We ran PBE+D3 on the (001) face of AlGaS3 [C2/m] (20.3 Å thick film) and found that its VBM depth below vacuum is 6.51 eV.
When Rh substituting for Ir in IrO2 [P42/mnm] (1 in 8) is calculated with GGA-PBEsol (remark: doubtful), the substitution energy E_sub is -0.31 eV.
We ran GGA-PBE on an atomically thin sheet of CaH4CdO4 and found that its electron affinity is 1.73 eV.
When an atomically thin sheet of GaIn5Te6 is calculated with GGA-PBEsol, the VBM depth below vacuum is 5.48 eV.
We ran PET-OMat-S (machine-learned potential) on the (10-10) surface of AlCu [R-3m] (5.6 Å film) and found that its surface energy γ is 1.11 J m-2.
We ran GGA-PBE on Ru on the Ti site in beta-TiCl3 (on 1 of 6 sublattice sites) (remark: doubtful) and found that its density of electronic states g(E) within roughly 0.4 eV on either side of the Fermi level is 0.494 states/eV per atom.
We ran HSE06@PBE on GeSiN2O [P21] and found that its computed width of the largest electronic gap close to EF is 5.373 eV and its computed occupied-unoccupied gap is 5.373 eV.
We ran MS2 on the (0001) face of 4H-Ge (6.7-Å-thick slab passivated with hydrogen) and found that its VBM depth below vacuum is 4.88 eV.
When the (101) surface of Th3Ge2 [P4/mbm] (3.6 Å film) is calculated with r2SCAN meta-GGA, the average distance from each atom to its closest neighbor is 2.914 Å, the geometric slab thickness excluding atomic radii is 3.011 Å and the minimum interatomic distance is 2.869 Å.
When the (100) face of SrSbBr [Fdd2] (6.2 Å thick film) is calculated with PBE0@PBE (remark: doubtful: the cells may differ in a second way, such as a distortion that only some of them made, so their differences needn't come from the stated change), the computed Eg^dir is 1.277 eV.
When a neutral Ge-on-Si antisite in SiGe7 [Cm] (32-atom cell) is calculated with GFN1-xTB (tight binding), the density of electronic states g(E) within roughly 0.4 eV on either side of the Fermi level is 0.087 states/eV per atom.
When the (100) face of Pd2LaSb2 [P4/nmm] (7.0 Å thick film) is calculated with r2SCAN meta-GGA, the workfunction is 4.12 eV.
When Ta on the Zr site in Zr2Hf2CN3 [R-3m] (on 1 of 8 sublattice sites) is calculated with GGA-PBEsol, the substitution energy E_sub is 1.69 eV.
We ran AM05 on C on the N site (site 3 of 3) in Zr3HfN4 [Pmmm] (on 1 of 16 sublattice sites) (remark: doubtful: it includes the strain energy of another functional's geometry) and found that its substitution energy E_sub is 1.94 eV.
When the (100) face of AlLaO3 [I4/mcm] (8.1 Å thick film) is calculated with SevenNet-l3i5 (machine-learned potential), the surface energy γ is 1.19 J m-2.
When Gd substituting for Sc in rock-salt ScN [Fm-3m] (1 in 16) is calculated with MACE-MPA-0 (machine-learned potential), the substitution energy E_sub is 1.38 eV.